When an interstitial N2 molecule in amorphous In-Ga-Zn oxide (In:Ga:Zn = 10:1:1) (charge 0, as an N2 molecule, with N bonded to In at 2.61 Å, In at 2.63 Å, and N bonded to Zn at 2.23 Å) is calculated with r²SCAN (remark: a learned potential made the glass), the N-N bond length is 1.096 Å, the highest harmonic wavenumber of the defect's atoms, with the host held is 2356 cm-1 and the mean Bader charge of that N is -0.07 e.
We ran HSE06 (partly with r2SCAN force constants) + T-matrix and Boltzmann transport on a Fe<sub>Al</sub> center in zinc-blende aluminum arsenide in F-43m (defect conc. 1E20/cm3, q = -1, 4 unpaired e⁻, excl. free-carrier scattering) (remark: the same calculation in r2SCAN missed its lab check on dopants that give free carriers; leaves out scattering by the defect's spin or reorientation) and found that its mean phonon-defect scattering rate from the mass change alone (0.5 THz) is 0.0024 ns⁻¹, its mean phonon-defect scattering rate from the mass change alone (1 THz) is 0.045 ns⁻¹, its mean phonon-defect scattering rate from the mass change alone (1.5 THz) is 0.31 ns⁻¹, its mean phonon-defect scattering rate from the mass change alone (2 THz) is 1.8 ns⁻¹, its mean phonon-defect scattering rate from the mass change alone (3 THz) is 13 ns⁻¹ and its mean phonon-defect scattering rate from the mass change alone (4 THz) is 7.7 ns⁻¹.
We ran HSE on Co on Se's site in free-standing monolayer 2H-WSe2 and found that its most stable charge with Fermi level in mid gap is 0.00 e, its highest stable charge is 1 e and its lowest stable charge is -1 e.
We ran B3LYP-D4/C-PCM on the first transition state in the aqueous cleavage of the Ge-O bond of GeH3-OH by HCl (3 further explicit waters, etchant at 1 mol/L, its parts already together, associative path; at this point: Ge-Cl forms and 2 H transfers) and found that its Ge-O distance (bond to the leaving group) is 1.879 Å, its magnitude of the imaginary frequency is 515 cm-1, its Ge-Cl distance (forming bond) is 3.142 Å and its angle between the forming bond and the bond to the leaving group is 171 degrees.
We ran r2SCAN+rVV10 on one Rh atom on substrate-free monolayer 1H-WS<sub>2</sub> with one vacant W site (adsorbed state, 80-atom supercell of the sheet) and found that its highest filled level relative to the vacuum (on the atom's side) is -5.26 eV and its lowest empty level relative to the vacuum (on the atom's side) is -4.89 eV.
We ran HSE on N on O's site next to a vacancy of O in beta-Ga2O3 in C2/m (charge +2, spin 1/2, on the O site with 4 Ga at a mean 2.01 Å and the O site with 3 Ga at a mean 1.87 Å, about C1 symmetry, nucleus: Ga with 3 O at 1.84 to 1.87 Å and 1 N at 1.89 Å, 1.89 Å from the atom with the most spin) (remark: the isotropic part lacks core polarization) and found that its isotropic ⁶⁹Ga hyperfine coupling a is -121 MHz and its axial ⁶⁹Ga hyperfine coupling b (A∥ = a + 2b) is 3.01 MHz.
When a Ga atom (bonded to 4 O; 2.59 Å from the defect) at interstitial H (charge +1; as a hydroxyl; nearest metals Ga at 2.3 Å, Ga at 2.4 Å, Ga at 2.6 Å, Zn at 2.7 Å and In at 2.7 Å) in amorphous InGaZnO_x (In/Ga/Zn molar ratio 2/2/1) is calculated with HSE06 on r2SCAN geometries (remark: such values missed their lab check; a learned potential made the glass), the quadrupole coupling C_Q of ⁷¹Ga is -15.7 MHz.
We ran r2SCAN+rVV10 on the etch step (*Si)3SiH + HBr(g) → (*Si)2SiHBr + *SiH (HBr breaking the Si-Si back bond) on (111) surface of silicon with one H atop every top-layer Si atom (A = 1.15 nm² per surface cell) (remark: this method missed its lab check on barriers) and found that its activation barrier (from the adsorbed state) is 1.55 eV, its transition-state energy (relative to the separated reactants) is 1.42 eV, its reverse barrier is 1.45 eV and its overall barrier (largest rise from any state to a later one) is 1.55 eV.
We ran rev-vdW-DF2 on cyclo[CCCH<sub>2</sub>CH<sub>2</sub>CCCH<sub>2</sub>CH]* → CCH<sub>2</sub>CH<sub>2</sub>CCCH<sub>2</sub>CHC* on Ir(111) (remark: not checked against measurements) and found that its reaction energy (each species adsorbed separately) is -0.80 eV.
We ran r2SCAN+SOC on Ta5GeB2 in I4/mcm (r2SCAN structure) and found that its mean Fermi velocity is 4.55 ×10⁵ m/s.
We ran r2SCAN on r2SCAN+rVV10 geometries on the reaction As-As + H2O → As-OH + H-As of one molecule with one As-As bond in As<sub>2</sub>Se<sub>3</sub> (amorphous) (at one 2.48 Å bond picked as typical, with the attacked As bonded to 2 Se and 1 As, and the leaving As to 2 Se and 1 As at angles of 87° and 88° to the bond) (remark: the same calculation in r2SCAN+rVV10 missed its lab check on reaction energies; a learned potential made the glass) and found that its reaction energy (from the free gas and the empty glass, negative if favourable) is 1.10 eV.
We ran RPBE//r2SCAN+rVV10 on the reaction NH2(surface) + HCl(g) → Cl(surface) + NH3(g) on AlN(0001), with NH2 on three in four of the top Al atoms and NH3 on the rest, after replacing 6.0 NH2 per nm² by Cl (1.00 nm² cell) (remark: not checked against measurements; a rebuilt layer, which a real surface needn't reach; the polar slab has an unscreened field) and found that its mean reaction energy (from zero up to this coverage) is -0.92 eV and its mean reaction energy (from 3.0 per nm² up to this coverage) is -0.90 eV.
We ran PBEsol + Boltzmann transport with a constant mean free path on Sr3Ag2 in R-3 (r2SCAN structure) (remark: the same calculation in r2SCAN missed its lab check) and found that its ordinary weak-field Hall coefficient at 295 K (negative if electron-like) (field along a) is 0.432 ×10⁻¹⁰ m³/C, its ordinary weak-field Hall coefficient at 295 K (negative if electron-like) (field along c) is -1.28 ×10⁻¹⁰ m³/C and its ordinary weak-field Hall coefficient at 295 K (negative if electron-like) (averaged over directions) is -0.139 ×10⁻¹⁰ m³/C.
We ran r2SCAN+rVV10//rev-vdW-DF2 on the elementary step *N<sub>2</sub>H<sub>4</sub> → 2 *NH<sub>2</sub> on Mo(110) in the presence of 1.7 preadsorbed (CH<sub>3</sub>)<sub>3</sub>CN species per nm² (lateral cell area: 1.75 nm²) (remark: the same calculation in rev-vdW-DF2 missed its lab check on clean surfaces' barriers; any barrier to entering the layer is left out) and found that its energy of the transition state relative to the gas-phase reactant is -1.44 eV.
We ran GGA-PBEsol on Pca2₁ Hf<sub>0.5</sub>Zr<sub>0.5</sub>O<sub>2</sub> with 6.25% Ce on the cation sites (ε = -1% (biaxial), (001) film, Hf<sub>15</sub>Zr<sub>15</sub>Ce<sub>2</sub>O<sub>64</sub> SQS supercell, uniform P reversal along the tetragonal-mediated path) (remark: the same calculation in r2SCAN+rVV10 missed its lab check; real films switch at far lower fields) and found that its intrinsic coercive field from the path's steepest slope (forward) is 11.6 MV/cm and its intrinsic coercive field from the path's steepest slope (backward) is 11.1 MV/cm.
We ran ωB97X-D3(BJ) on gaseous GeBr2⁻ (doublet, anion of: dibromogermylene) and found that its zero-point energy is 0.034 eV.